Simulation summary

| crystal | symmetry | case | method | remark | result |
|---|---|---|---|---|---|
| gallium(III) arsenide (GaAs) | F-43m, #216 | substitutional Sn on the Ga site at the Ga-core vacancy-type Frank partial, Burgers vector 1/3⟨111⟩, line along ⟨110⟩, fault plane (111), lowest core structure found, one defect per 16.0 Å of line | dielectric-dependent r2SCAN hybrid on r2SCAN geometries | the same calculation in r2SCAN missed its lab check in Si; includes the potential of a charged line, which depends on the cell | binding energy to the dislocation in charge state +1 (positive = attractive) 0.41 eV |
| SiC | P63mc | interstitial Li at the threading edge (a-type) dislocation, 4H polytype, Burgers vector 1/3⟨11-20⟩, line along [0001], glide plane (1-100), lowest core structure found, one defect per 10.1 Å of line | dielectric-dependent r2SCAN hybrid on r2SCAN geometries | the same calculation in r2SCAN missed its lab check in Si; the clean core has a lower form, which was corrected for; may not be converged with the cell's size; a better reconstructed core would probably bind less | defect–dislocation interaction energy at EF = Eg/2 above the VBM, attraction counted as positive, charge -1 at the core and +1 in bulk 2.92 eV |
| elemental silicon (Si) | Fd-3m, #227 | 90° Shockley partial dislocation with an He interstitial, Burgers vector 1/6⟨112⟩, line along ⟨110⟩, glide plane (111), core structure: glide set, with the single-period reconstruction, one defect per 15.4 Å of line | dielectric-dependent r2SCAN hybrid on r2SCAN geometries | the same calculation in r2SCAN missed its lab check; the clean core has a lower form, which was corrected for | binding energy to the dislocation in charge state 0 (positive = attractive) 0.39 eV |
| Ge | Fd-3m | N on Ge's site at the 30° Shockley partial, Burgers vector 1/6⟨112⟩, line along ⟨110⟩, glide plane (111), core structure: glide set, with its core atoms paired along the line, one defect per 16.1 Å of line | HSE06 on r2SCAN geometries | the same calculation in r2SCAN missed its lab check in Si; the core shifts or is rebuilt, so it depends on the defects' spacing; an electronic state is unsure | binding energy to the dislocation in charge state -1 (positive = attractive) 1.23 eV; binding energy to the dislocation in charge state +1 (positive = attractive) 0.88 eV; binding energy to the dislocation in charge state 0 (positive = attractive) 1.12 eV |